pyrite-type CdSe$_2$ was studied in r2SCAN+rVV10, where its valence-band separation E$_{v1}$ − E$_{v2}$ equals 0.00 eV. Rb3Ac2InO6 [C2/m] was studied in DFT-r2SCAN, where its valence-band separation E$_{v1}$ − E$_{v2}$ equals 0.02 eV. wurtzite GaAs [P63mc] was studied in DFT-r2SCAN, where its valence-band separation E$_{v1}$ − E$_{v2}$ equals 0.00 eV. B8 La9 Na3 O27 [P$\bar{6}$2m] was studied in DFT-r2SCAN, where its valence-band separation E$_{v1}$ − E$_{v2}$ equals 0.42 eV. YCu2InO4 [P-3m1] was studied in DFT-r2SCAN, where its valence-band separation E$_{v1}$ − E$_{v2}$ equals 0.00 eV. Within DFT-r2SCAN, zircon-type CeSiO$_4$ is found to have a valence-band separation E$_{v1}$ − E$_{v2}$ of 0.00 eV. Ca1 F5 Sb1 [P2$_1$/c] was studied in DFT-r2SCAN, where its valence-band separation E$_{v1}$ − E$_{v2}$ equals 0.04 eV. Within r2SCAN+rVV10, Bi4 Mg1 S7 [Cm] is found to have a valence-band separation E$_{v1}$ − E$_{v2}$ of 0.39 eV. H1 Li2 P1 Se4 [Pmn2$_1$] was studied in DFT-r2SCAN, where its valence-band separation E$_{v1}$ − E$_{v2}$ equals 0.25 eV. F6 K1 Ta1 [Fm$\bar{3}$m] was studied in DFT-r2SCAN, where its valence-band separation E$_{v1}$ − E$_{v2}$ equals 0.00 eV. Cu4 Hf1 Se4 [I$\bar{4}$2m] was studied in DFT-r2SCAN, where its valence-band separation E$_{v1}$ − E$_{v2}$ equals 0.00 eV. Within DFT-r2SCAN, Ca2SeF2 [I4/mmm] is found to have a valence-band separation E$_{v1}$ − E$_{v2}$ of 1.24 eV. C32H24N6O2 [P-1] was studied in r2SCAN+rVV10, where its valence-band separation E$_{v1}$ − E$_{v2}$ equals 0.03 eV. Within r2SCAN+rVV10, Au1 La1 Te2 [Pm] is found to have a valence-band separation E$_{v1}$ − E$_{v2}$ of 0.17 eV. Within r2SCAN+rVV10, Ba4 Hf3 S10 [I4/mmm] is found to have a valence-band separation E$_{v1}$ − E$_{v2}$ of 0.00 eV. Within DFT-r2SCAN, B4 Ba1 S7 [Pmn2$_1$] is found to have a valence-band separation E$_{v1}$ − E$_{v2}$ of 0.00 eV. Within DFT-r2SCAN, CePm2PN5 [I4/mcm] is found to have a valence-band separation E$_{v1}$ − E$_{v2}$ of 0.03 eV. Within DFT-r2SCAN, K2BaPbF8 [P2/m] is found to have a valence-band separation E$_{v1}$ − E$_{v2}$ of 0.01 eV. Within DFT-r2SCAN, Ag1 Ca2 La1 S4 [P2/m] is found to have a valence-band separation E$_{v1}$ − E$_{v2}$ of 0.00 eV. Within DFT-r2SCAN, Li3Mg2BrO6 [C2/m] is found to have a valence-band separation E$_{v1}$ − E$_{v2}$ of 1.31 eV. Within DFT-r2SCAN, Ge1 O5 Pb3 [P2$_1$] is found to have a valence-band separation E$_{v1}$ − E$_{v2}$ of 0.11 eV. Ba3 O4 Sn1 [Pmn2$_1$] was studied in DFT-r2SCAN, where its valence-band separation E$_{v1}$ − E$_{v2}$ equals 0.00 eV. C$_8$H$_7$Br$_3$N$_2$O$_3$ [P$\bar{1}$] was studied in r2SCAN+rVV10, where its valence-band separation E$_{v1}$ − E$_{v2}$ equals 0.25 eV. Within DFT-r2SCAN, Ba2SrZn3F12 [R-3m] is found to have a valence-band separation E$_{v1}$ − E$_{v2}$ of 0.19 eV. Ag1 Cu1 Se1 [Cm] was studied in r2SCAN+rVV10, where its valence-band separation E$_{v1}$ − E$_{v2}$ equals 0.52 eV. SrLaAgS3 [Pnma] was studied in DFT-r2SCAN, where its valence-band separation E$_{v1}$ − E$_{v2}$ equals 0.14 eV. Within r2SCAN+rVV10, KS2 [I-42d] is found to have a valence-band separation E$_{v1}$ − E$_{v2}$ of 0.00 eV. C12H10N4O2 [P21/c] was studied in r2SCAN+rVV10, where its valence-band separation E$_{v1}$ − E$_{v2}$ equals 0.00 eV. La3Re2O9 [P-1] was studied in DFT-r2SCAN, where its valence-band separation E$_{v1}$ − E$_{v2}$ equals 0.74 eV. Within r2SCAN+rVV10, Al2 Ba1 Se4 [I422] is found to have a valence-band separation E$_{v1}$ − E$_{v2}$ of 0.00 eV. Within DFT-r2SCAN, CdO [P63mc] is found to have a valence-band separation E$_{v1}$ − E$_{v2}$ of 0.00 eV. I1 O6 Pb1 Y1 [P$\bar{3}$1c] was studied in DFT-r2SCAN, where its valence-band separation E$_{v1}$ − E$_{v2}$ equals 0.91 eV.